{"formula": "tetragonal iridium oxide (IrO₂)", "sg": "P4₂/mnm", "case": "interstitial Fe (Feᵢ) diffusion", "xc": "r²SCAN", "Bader charge of Fe (in the lowest state) [e]": 1.44, "magnetic moment of Fe (in the lowest state) [μB]": 3.49, "relaxation volume (in the lowest state) [Å³]": 11.7, "shortest Fe-O distance (in the lowest state) [Å]": 1.94, "shortest Fe-Ir distance (in the lowest state) [Å]": 2.49}
{"formula": "hexagonal palladium silicide (Pd₂Si)", "sg": "P6̄2m", "case": "interstitial Fe", "xc": "r²SCAN", "Bader charge of Fe [e]": 0.54, "magnetic moment of Fe [μB]": 3.13, "relaxation volume [Å³]": 14.7, "shortest Fe-Si distance [Å]": 2.45, "shortest Fe-Pd distance [Å]": 2.46}